DFT results

When CoSi2 (Fm-3m) is measured, the bulk modulus is 158 GPa (298 K, 660 Å film on Si(100), from fitted C11 and C12, Brillouin scattering). PBEsol gives fluorite-type CoSi2 (Fm-3m) a bulk modulus of 195 GPa.
RPBE predicts that orthorhombic Co1 O1 Pb1 S1 (Cmcm, no. 63) (remark: doubtful: it includes the strain energy of another functional's geometry) has a formation energy of -0.42 eV/atom.
PBEsol predicts that Ag3CuCo2Sn2 (Amm2) (-3% uniaxial strain along [100]) has a density of states within about 0.2 eV of the Fermi level of 0.740 states/eV per atom, a spin polarisation near the Fermi level of -42.10 %, a largest spin moment on one atom of 0.947 μB, an energy relative to the unstrained cell of 4.017 meV/atom and a uniaxial stress, positive in tension of -2.419 GPa.
PET-OMat-S (machine-learned potential) predicts that trigonal Ge5 Si5 Sn2 (P3m1, no. 156) has a volume of 24.2 Å³/atom.